Relaxed structures from a DFT study of a neutral As atom on Si's site in clean Si(001)-2×1, with its top layer of As

They can include metastable forms and reference structures, such as a clean host or a free molecule. Learned potentials proposed many of the starting structures, and made any amorphous part.

A slab (As17H32Si207, net moment 1 μB), relaxed in r2SCAN+rVV10 with the first 64 atoms held:
256
Lattice="15.3748 0 0 0 15.3748 0 0 0 32.5" pbc="T T F"
H 1.133 1.922 6
H 2.711 1.922 6
H 4.977 1.922 6
H 6.554 1.922 6
H 8.82 1.922 6
H 10.398 1.922 6
H 12.664 1.922 6
H 14.242 1.922 6
H 1.133 5.766 6
H 2.711 5.766 6
H 4.977 5.766 6
H 6.554 5.766 6
H 8.82 5.766 6
H 10.398 5.766 6
H 12.664 5.766 6
H 14.242 5.766 6
H 1.133 9.609 6
H 2.711 9.609 6
H 4.977 9.609 6
H 6.554 9.609 6
H 8.82 9.609 6
H 10.398 9.609 6
H 12.664 9.609 6
H 14.242 9.609 6
H 1.133 13.453 6
H 2.711 13.453 6
H 4.977 13.453 6
H 6.554 13.453 6
H 8.82 13.453 6
H 10.398 13.453 6
H 12.664 13.453 6
H 14.242 13.453 6
Si 0 1.922 6.968
Si 3.844 1.922 6.968
Si 7.687 1.922 6.968
Si 11.531 1.922 6.968
Si 0 5.766 6.968
Si 3.844 5.766 6.968
Si 7.687 5.766 6.968
Si 11.531 5.766 6.968
Si 0 9.609 6.968
Si 3.844 9.609 6.968
Si 7.687 9.609 6.968
Si 11.531 9.609 6.968
Si 0 13.453 6.968
Si 3.844 13.453 6.968
Si 7.687 13.453 6.968
Si 11.531 13.453 6.968
Si 0 0 8.327
Si 3.844 0 8.327
Si 7.687 0 8.327
Si 11.531 0 8.327
Si 0 3.844 8.327
Si 3.844 3.844 8.327
Si 7.687 3.844 8.327
Si 11.531 3.844 8.327
Si 0 7.687 8.327
Si 3.844 7.687 8.327
Si 7.687 7.687 8.327
Si 11.531 7.687 8.327
Si 0 11.531 8.327
Si 3.844 11.531 8.327
Si 7.687 11.531 8.327
Si 11.531 11.531 8.327
Si 1.922 0 9.681
Si 5.766 0 9.688
Si 9.609 0 9.68
Si 13.453 0.001 9.688
Si 1.922 3.844 9.68
Si 5.766 3.844 9.688
Si 9.609 3.844 9.68
Si 13.453 3.844 9.688
Si 1.922 7.687 9.68
Si 5.766 7.687 9.688
Si 9.609 7.687 9.68
Si 13.453 7.687 9.688
Si 1.922 11.532 9.681
Si 5.766 11.531 9.688
Si 9.609 11.531 9.68
Si 13.453 11.531 9.688
Si 1.922 1.922 11.035
Si 9.61 1.922 11.035
Si 1.922 5.766 11.035
Si 9.61 5.766 11.035
Si 1.922 9.609 11.035
Si 9.61 9.609 11.035
Si 1.92 13.453 11.038
Si 9.61 13.453 11.035
Si 13.451 13.453 11.048
Si 5.766 1.922 11.05
Si 13.453 1.922 11.05
Si 5.766 5.765 11.05
Si 13.453 5.766 11.05
Si 5.766 9.609 11.05
Si 13.453 9.609 11.05
Si 5.766 13.453 11.05
Si 0.009 1.923 12.402
Si 3.835 1.922 12.401
Si 7.698 1.922 12.401
Si 11.522 1.922 12.401
Si 0.008 5.765 12.401
Si 3.835 5.765 12.401
Si 7.697 5.765 12.401
Si 11.522 5.765 12.401
Si 0.009 9.608 12.402
Si 3.835 9.609 12.401
Si 7.698 9.609 12.401
Si 11.522 9.609 12.401
Si 0.004 13.453 12.401
Si 3.836 13.453 12.402
Si 7.698 13.453 12.401
Si 11.522 13.453 12.402
Si 0.01 0.001 13.76
Si 3.832 0.001 13.76
Si 7.703 0 13.76
Si 11.517 0.001 13.76
Si 0.013 3.845 13.762
Si 3.831 3.844 13.76
Si 7.703 3.844 13.761
Si 11.517 3.844 13.761
Si 0.013 7.686 13.762
Si 3.831 7.687 13.76
Si 7.703 7.687 13.76
Si 11.517 7.687 13.761
Si 0.01 11.531 13.759
Si 3.832 11.53 13.76
Si 7.703 11.531 13.76
Si 11.517 11.531 13.76
Si 5.769 0.001 15.09
Si 9.611 0 15.15
Si 13.45 0.005 15.093
Si 1.923 3.844 15.148
Si 5.767 3.844 15.09
Si 13.452 3.845 15.092
Si 1.923 7.687 15.148
Si 5.767 7.687 15.089
Si 13.452 7.686 15.092
Si 1.92 11.534 15.142
Si 5.768 11.53 15.09
Si 9.611 11.531 15.15
Si 13.45 11.526 15.093
Si 1.92 15.372 15.143
Si 9.61 3.844 15.15
Si 9.61 7.687 15.15
Si 5.768 1.923 16.437
Si 13.446 1.928 16.444
Si 5.767 5.766 16.436
Si 13.451 5.765 16.442
Si 5.768 9.608 16.437
Si 13.446 9.603 16.444
Si 5.771 13.453 16.435
Si 13.458 13.453 16.432
Si 1.917 1.917 16.511
Si 9.61 1.922 16.522
Si 1.925 5.766 16.522
Si 9.61 5.765 16.523
Si 1.917 9.614 16.51
Si 9.61 9.609 16.522
Si 1.931 13.453 16.517
Si 9.613 13.453 16.521
Si 3.882 1.914 17.825
Si 7.647 1.922 17.84
Si 15.33 1.922 17.835
Si 3.892 5.766 17.84
Si 7.644 5.765 17.838
Si 11.573 5.765 17.846
Si 15.332 5.765 17.838
Si 3.881 9.618 17.823
Si 7.647 9.608 17.84
Si 15.33 9.609 17.835
Si 3.897 13.453 17.838
Si 7.647 13.453 17.837
Si 11.583 13.453 17.832
Si 15.339 13.453 17.828
Si 11.568 1.931 17.852
Si 11.568 9.599 17.851
Si 3.919 0.002 19.196
Si 7.63 0 19.198
Si 3.898 3.83 19.183
Si 7.625 3.845 19.199
Si 15.308 3.842 19.195
Si 11.579 3.856 19.222
Si 3.897 7.702 19.182
Si 7.624 7.685 19.199
Si 11.579 7.674 19.222
Si 15.307 7.688 19.195
Si 3.919 11.53 19.196
Si 7.629 11.531 19.197
Si 11.605 11.532 19.192
Si 15.322 11.533 19.188
Si 11.605 15.373 19.193
Si 15.322 15.372 19.188
Si 1.931 -0.001 20.419
Si 1.92 3.84 20.42
Si 1.92 7.691 20.419
Si 1.932 11.532 20.419
Si 9.62 11.533 20.416
Si 9.62 15.371 20.416
Si 9.588 3.858 20.465
Si 9.588 7.672 20.465
Si 5.776 0.005 20.689
Si 5.755 3.82 20.66
Si 13.453 3.843 20.686
Si 5.753 7.712 20.658
Si 13.453 7.687 20.687
Si 5.776 11.527 20.688
Si 13.468 11.536 20.672
Si 13.468 15.369 20.672
Si 1.937 1.92 21.724
Si 9.629 1.911 21.73
Si 1.909 5.766 21.717
Si 1.937 9.612 21.723
Si 9.628 9.619 21.729
Si 1.934 13.453 21.724
Si 9.622 13.452 21.722
Si 9.574 5.764 21.813
Si 5.688 5.768 21.984
Si 5.794 1.922 22.11
Si 13.477 1.911 22.082
Si 13.446 5.765 22.096
Si 5.792 9.609 22.109
Si 13.476 9.62 22.082
Si 5.778 13.453 22.092
Si 13.468 13.452 22.087
Si 0.193 1.918 23.249
Si 11.389 1.897 23.241
Si 3.657 5.766 23.235
Si 0.192 9.613 23.249
Si 11.387 9.632 23.241
Si 0.189 13.453 23.25
Si 7.878 13.452 23.248
Si 11.371 13.452 23.245
Si 3.683 1.92 23.25
Si 7.908 1.883 23.278
Si 0.171 5.766 23.252
Si 11.362 5.763 23.299
Si 3.682 9.611 23.251
Si 7.906 9.648 23.275
Si 3.68 13.452 23.25
As 7.77 5.764 23.385
As 0.658 -0.001 24.679
As 3.211 0 24.678
As 0.652 3.843 24.675
As 3.206 3.847 24.67
As 10.978 3.785 24.699
As 0.652 7.689 24.675
As 3.206 7.684 24.67
As 10.972 7.743 24.698
As 0.657 11.532 24.679
As 3.21 11.531 24.678
As 10.91 11.54 24.677
As 8.355 11.557 24.685
As 8.358 15.346 24.686
As 10.912 15.363 24.676
As 8.473 3.673 24.798
As 8.466 7.852 24.792
